Computed values

According to TASK on r2SCAN+rVV10 geometries, 2H-MoSe2 (P63/mmc) with Fe on 4.17% of the Mo sites (6.7×10²⁰ cm⁻³) (bulk layered crystal, periodic array of neutral dopants, at the undoped r2SCAN+rVV10 lattice, site symmetry mm2, no spin-orbit coupling) (remark: not checked against measurements; another form is close in energy, and other methods may prefer it) has a calculated average minority-spin in-gap impurity band energy relative to the VBM of 0.96 eV, a calculated E_min − EV for the minority-spin impurity band in the band gap of 0.80 eV, a calculated in-gap impurity band (IB) upper edge for minority spin (VBM = 0) of 1.04 eV, a percentage occupancy of the spin-down (minority) impurity band in the gap of 0.0 %, a degree of localisation on Fe of the minority-spin impurity band in the gap of 48 % and a weight on the first coordination shell of Fe of the minority-spin impurity band (IB) within the bandgap of 6 %.
According to HSE06 on r2SCAN geometries, cubic BN (F-43m) containing 1.3×10²¹ cm⁻³ substitutional Mg on B sites (1.56% site fraction) (neutral dopants in a periodic supercell, undoped r2SCAN lattice parameters, without SOC) (remark: not checked against measurements; its carriers are neither clearly free nor bound; the valence band edge is ill-defined) has a calculated average minority-spin in-gap impurity band energy relative to the VBM of 0.36 eV, a calculated E_min − EV for the minority-spin impurity band in the band gap of 0.27 eV, a calculated in-gap impurity band (IB) upper edge for minority spin (VBM = 0) of 0.45 eV, a percentage occupancy of the spin-down (minority) impurity band in the gap of 56 %, a degree of localisation on Mg of the minority-spin impurity band in the gap of 5 % and a weight on the first coordination shell of Mg of the minority-spin impurity band (IB) within the bandgap of 40 %.
At the HSE06 on r2SCAN geometries level, W-doped MgZnO2 (Pmc2₁), 12.5% W_Zn, 2.6×10²¹ cm⁻³ (ordered alloy, periodic neutral dopants, undoped r2SCAN lattice, site symmetry m, no SOC) (remark: not checked against measurements; the host is distorted throughout the cell; another form is close in energy, and other methods may prefer it; the valence band edge is ill-defined) shows a calculated average minority-spin in-gap impurity band energy relative to the VBM of 2.22 eV, a calculated E_min − EV for the minority-spin impurity band in the band gap of 1.69 eV, a calculated in-gap impurity band (IB) upper edge for minority spin (VBM = 0) of 2.38 eV, a percentage occupancy of the spin-down (minority) impurity band in the gap of 100 %, a degree of localisation on W of the minority-spin impurity band in the gap of 2 % and a weight on the first coordination shell of W of the minority-spin impurity band (IB) within the bandgap of 2 %.
According to LAK on r2SCAN geometries, Sn-doped AlN (P63mc, 6.25% of Al sites substituted, 3.0×10²¹ cm⁻³) (neutral dopants in a periodic supercell, undoped r2SCAN lattice parameters, without SOC) (remark: not checked against measurements) has a calculated average minority-spin in-gap impurity band energy relative to the VBM of 5.18 eV, a calculated E_min − EV for the minority-spin impurity band in the band gap of 4.41 eV, a calculated in-gap impurity band (IB) upper edge for minority spin (VBM = 0) of 5.53 eV, a percentage occupancy of the spin-down (minority) impurity band in the gap of 0.0 %, a degree of localisation on Sn of the minority-spin impurity band in the gap of 32 % and a weight on the first coordination shell of Sn of the minority-spin impurity band (IB) within the bandgap of 51 %.
According to TASK on r2SCAN geometries, GaAlAs2 in the P-4m2 structure with 3.12% substitution of Al by C (3.4×10²⁰ cm⁻³) (periodically doped ordered alloy, neutral impurities, r2SCAN cell parameters from before doping, excluding SOC) (remark: not checked against measurements) has a calculated average minority-spin in-gap impurity band energy relative to the VBM of 1.61 eV, a calculated E_min − EV for the minority-spin impurity band in the band gap of 1.26 eV, a calculated in-gap impurity band (IB) upper edge for minority spin (VBM = 0) of 1.72 eV, a percentage occupancy of the spin-down (minority) impurity band in the gap of 9 %, a degree of localisation on C of the minority-spin impurity band in the gap of 22 % and a weight on the first coordination shell of C of the minority-spin impurity band (IB) within the bandgap of 38 %.